[PET-OMAD-S (machine-learned potential)] 2H-Ge (0001) surface, slab thickness 10.1 Å, H-passivated: E_surf with the bulk solid and H₂ molecules as reference states = 0.270 J m⁻²
[PET-OMat-S (machine-learned potential)] ordered Sn₀.₅Ge₀.₅ (10-10) surface [P6₃mc], slab thickness 7.5 Å, H-passivated: E_surf with the bulk solid and H₂ molecules as reference states = 0.302 J m⁻²
[PBEsol] C [Fd-3m], (111) surface, 4.1 Å film, hydrogen-capped: E_surf with the bulk solid and H₂ molecules as reference states = -0.912 J m⁻²
[PW91] ordered Ge₀.₇₅Si₀.₂₅ (11-20) surface [P3m1], slab thickness 9.9 Å, H-passivated (remark: doubtful: it includes the strain energy of another functional's geometry): E_surf with the bulk solid and H₂ molecules as reference states = 0.288 J m⁻²